DFT results

Within r²SCAN, MnPt5Zn6 (Cmmm) is found to have a relative change in magnetic moment per unit volumetric strain, (dM/M)/(dV/V) of 0.46 and a bulk modulus of 173 GPa.